PET-OMat-S (machine-learned potential) predicts that cubic Zr3WN4 in Pm-3m, cubic has a shear modulus (VRH average) of 108.1 GPa, a VRH Young's modulus of 285.2 GPa, an elastic constant C11 of 513.0 GPa, an elastic constant C12 of 137.3 GPa, an elastic constant C44 of 73.42 GPa and a Poisson's ratio (Hill) of 0.319. DFT (PBEsol) gives cubic CsAu in Pm-3m, cubic a shear modulus (VRH average) of 8.22 GPa, a VRH Young's modulus of 20.89 GPa, an elastic constant C11 of 22.29 GPa, an elastic constant C12 of 11.61 GPa and an elastic constant C44 of 10.98 GPa. PET-OMAD-S (machine-learned potential) predicts that monoclinic Cd2SeS in Cm, monoclinic has a shear modulus (VRH average) of 15.48 GPa, a VRH Young's modulus of 42.46 GPa, a maximum zone-centre vibrational frequency of the computational cell of 273.2 cm⁻¹, an enthalpy of mixing ΔH_mix from the P63mc end members CdSe and CdS of 5.443 meV atom⁻¹, a Poisson's ratio (Hill) of 0.372 and a speed of sound (longitudinal, polycrystalline) of 3.790 km/s. PET-OMAD-S (machine-learned potential) predicts that tetragonal AgAl in I4_1/amd, tetragonal has a shear modulus (VRH average) of 20.43 GPa, a VRH Young's modulus of 57.35 GPa, an elastic constant C11 of 142.3 GPa, an elastic constant C12 of 89.22 GPa, an elastic constant C13 of 62.39 GPa and an elastic constant C33 of 177.3 GPa. GFN1-xTB (tight binding) gives Pb4TeSe3 in Pm-3m a shear modulus (VRH average) of 49.24 GPa, a VRH Young's modulus of 126.5 GPa, an enthalpy of mixing ΔH_mix from the Fm-3m end members PbSe and PbTe of 33.24 meV atom⁻¹, a Poisson's ratio (Hill) of 0.284, a speed of sound (longitudinal, polycrystalline) of 4.233 km/s and a polycrystalline transverse sound velocity of 2.325 km/s. DFT (PBEsol) gives KCdAs in P4/nmm a shear modulus (VRH average) of 17.30 GPa, a VRH Young's modulus of 43.46 GPa, an elastic constant C11 of 69.56 GPa, an elastic constant C12 of 12.17 GPa and an elastic constant C13 of 16.28 GPa. MACE-MPA-0 (machine-learned potential) predicts that Ta2RuAl5 in P4/mmm has a shear modulus (VRH average) of 59.11 GPa, a VRH Young's modulus of 159.2 GPa, an elastic constant C11 of 219.3 GPa, an elastic constant C12 of 192.1 GPa, an elastic constant C13 of 113.5 GPa and an elastic constant C33 of 278.0 GPa. DFT (PBEsol) predicts that tetragonal KNa3Mg4Sb4 in I4mm, tetragonal has a shear modulus (VRH average) of 14.71 GPa, a VRH Young's modulus of 37.47 GPa, a maximum zone-centre vibrational frequency of the computational cell of 285.1 cm⁻¹, an enthalpy of mixing ΔH_mix from the P4/nmm end members NaMgSb and KMgSb of 9.313 meV atom⁻¹, a Poisson's ratio (Hill) of 0.274 and a speed of sound (longitudinal, polycrystalline) of 3.729 km/s. DFT-LDA gives rhombohedral Sr2NCl in R-3m, rhombohedral a shear modulus (VRH average) of 35.37 GPa, a VRH Young's modulus of 88.81 GPa, an elastic constant C11 of 112.8 GPa, an elastic constant C12 of 35.31 GPa and an elastic constant C13 of 36.75 GPa. PET-OMAD-S (machine-learned potential) gives tetragonal CaPd2P2 in I4/mmm, tetragonal a shear modulus (VRH average) of 51.74 GPa, a VRH Young's modulus of 135.7 GPa, an elastic constant C11 of 184.5 GPa, an elastic constant C12 of 63.06 GPa, an elastic constant C13 of 95.17 GPa and an elastic constant C33 of 213.6 GPa. PET-OMat-S (machine-learned potential) gives Ti2TaRu3 in P4/mmm a shear modulus (VRH average) of 89.56 GPa, a VRH Young's modulus of 236.4 GPa, an elastic constant C11 of 346.5 GPa, an elastic constant C12 of 135.0 GPa, an elastic constant C13 of 166.2 GPa and an elastic constant C33 of 338.6 GPa. DFT (PBEsol) predicts that cubic BaSr3Te4 in Pm-3m, cubic has a shear modulus (VRH average) of 20.46 GPa, a VRH Young's modulus of 51.27 GPa, a maximum zone-centre vibrational frequency of the computational cell of 128.6 cm⁻¹, an enthalpy of mixing ΔH_mix from the Fm-3m end members BaTe and SrTe of 16.55 meV atom⁻¹, a Poisson's ratio (Hill) of 0.253 and a speed of sound (longitudinal, polycrystalline) of 3.516 km/s. DFT (PBEsol) predicts that niningerite (MgS) (uniaxial [001] strain of +3%) has a shear modulus (VRH average) of 52.01 GPa, a VRH Young's modulus of 125.8 GPa, a ΔE vs. the undeformed cell of 5.804 meV atom⁻¹, a uniaxial stress σ (positive in tension) of 3.447 GPa and a Poisson's ratio (Hill) of 0.209. SevenNet-l3i5 (machine-learned potential) predicts that orthorhombic GaAlSb2 in C222, orthorhombic (remark: doubtful: the cell is unstable against strain in DFT) has a shear modulus (VRH average) of 19.42 GPa, a VRH Young's modulus of 51.82 GPa, a Poisson's ratio (Hill) of 0.334, a speed of sound (longitudinal, polycrystalline) of 3.640 km/s, a polycrystalline transverse sound velocity of 1.816 km/s and a ΘD (elastic) of 210.3 K. PET-OMAD-S (machine-learned potential) gives zinc-blende BeS in F-43m a shear modulus (VRH average) of 62.59 GPa, a VRH Young's modulus of 153.2 GPa, an elastic constant C11 of 151.3 GPa, an elastic constant C12 of 63.28 GPa, an elastic constant C44 of 79.21 GPa and a maximum zone-centre vibrational frequency of the computational cell of 645.3 cm⁻¹. PET-OMAD-S (machine-learned potential) gives monoclinic ZrO2 a shear modulus (VRH average) of 83.09 GPa, a VRH Young's modulus of 212.0 GPa, a Poisson's ratio (Hill) of 0.275, a speed of sound (longitudinal, polycrystalline) of 6.756 km/s, a polycrystalline transverse sound velocity of 3.761 km/s and a ΘD (elastic) of 550.7 K. Experimentally, it has a shear modulus of 96.5 GPa (monoclinic), a Young's modulus of 250 GPa (monoclinic) and a Poisson's ratio of 0.3 (monoclinic, ceramic). Experimentally, ZrO2 (phase not stated) has a longitudinal speed of sound of 7020 m/s (ceramic, sample density 5.70 g/cm3) and a transverse speed of sound of 3660 m/s (ceramic, sample density 5.70 g/cm3).